Computed values

According to r2SCAN+rVV10, Ru-doped 2H-MoSe<sub>2</sub> (P63/mmc) with 4.17% of Mo sites substituted (6.7×10²⁰ cm⁻³) (bulk layered crystal, periodic array of neutral dopants, at the undoped r2SCAN+rVV10 lattice, a competing form, site symmetry -6m2) (remark: not checked against measurements) has a ΔE relative to the preferred form with site symmetry mm2 of 0.20 eV, a mean nearest-neighbour distance of ruthenium of 2.494 Å, an off-centre displacement of ruthenium of 0.00 Å and a net magnetic moment per dopant of 1.99 μB.

At the DFT-r2SCAN level, crystalline germanium (Fd-3m) with 6.8×10²⁰ cm⁻³ of oxygen impurities occupying 1.56% of the lattice sites (periodic array of neutral dopants, at the undoped r2SCAN lattice, second-lowest competing form, site symmetry -43m) (remark: not checked against measurements) shows a ΔE relative to the preferred form with site symmetry mm2 of 0.28 eV, a mean nearest-neighbour distance of oxygen of 2.233 Å and an off-centre displacement of oxygen of 0.00 Å.

According to r2SCAN+rVV10, Mn-doped 2H-WS<sub>2</sub> (P63/mmc) with 4.17% of W sites substituted (7.7×10²⁰ cm⁻³) (bulk layered crystal, periodic array of neutral dopants, at the undoped r2SCAN+rVV10 lattice, a competing form, site symmetry -6m2) (remark: not checked against measurements) has a ΔE relative to the preferred form with site symmetry mm2 of 0.09 eV, a mean nearest-neighbour distance of manganese of 2.326 Å, an off-centre displacement of manganese of 0.00 Å and a net magnetic moment per dopant of 1 μB.